DFT results

Formula  Space group  Theory  Result
NaRuMo$_{2}$O$_{8}$  C2/m, no. 12  r²SCAN+U  Ru 4d orbital occupancy per atom 6.1; occupied Ru 4d band center relative to the valence band maximum -2.79 eV; Mo 4d orbital occupancy per atom 3.4; occupied Mo 4d band center relative to the valence band maximum -5.87 eV; O 2p orbital occupancy per atom 4.8; occupied O 2p band center relative to the valence band maximum -4.54 eV
Ba2Au4In2Al  I4/mmm  r2SCAN  computed E$_{g}$ (with SOC) 0.00 eV
TlCu$_{2}$SnF$_{8}$  P$\bar{1}$, no. 2  r2SCAN  distance between the nearest copper and fluorine atoms 1.97 Å; distance between the nearest tin and fluorine atoms 1.97 Å; distance between the nearest thallium and fluorine atoms 2.76 Å
Si2Se  Cmcm  r²SCAN+rVV10  Re ε$_{r}$ at 633 nm wavelength 11; ε$_{2}$ at 633 nm 1.7
Mn$_{3}$Al$_{2}$Ge  Cmmm, no. 65  r2SCAN  Mn 3d orbital occupancy per atom 5.8; manganese 3d band centre (filled states only, Fermi level at zero) -2.61 eV; Al 3p orbital occupancy per atom 2.5; aluminum 3p band centre (filled states only, Fermi level at zero) -4.07 eV; Ge 4s orbital occupancy per atom 1.3; germanium 4s band centre (filled states only, Fermi level at zero) -9.78 eV
Ca$_{2}$PdAuN  P4/mmm, no. 123  r2SCAN  DOS at E$_{F}$ 0.34 per eV per atom
PtAu3Ga2  Cmc21  r2SCAN  formation energy per atom -0.26 eV per atom
Li$_{2}$(N$_{2}$H$_{4}$)(BH$_{4}$)$_{2}$  P2$_{1}$2$_{1}$2$_{1}$, no. 19  r²SCAN+rVV10  effective hole mass parallel to a 10 m_0; m*$_{h}$,∥c 16 m_0; hole effective mass along the b axis 31 m_0